At the the Bethe-Salpeter equation (on r²SCAN's bands, from G0W0's gap) level, švenekite (CaH₄As₂O₈) shows a calculated optical gap (first bright exciton, based on the G₀W₀ band gap) of 6.42 eV.
At the r²SCAN+rVV10 level, RbHS [P4/nmm, tetragonal] shows a mass per unit volume of 2.89 g/cc, an energy relative to competing phases of 26 meV per atom and a cohesive energy of 2.98 eV per atom.
At the r²SCAN+rVV10, from the optical spectrum level, MgInN [P-3m1, trigonal] shows a free-carrier plasma energy of 5.23 eV.
At the r²SCAN, for one domain at 0 K level, LiMgSCl [Pmn2₁, orthorhombic] shows an absolute value of the piezoelectric charge constant d33 along the c axis of 15.1 pC/N.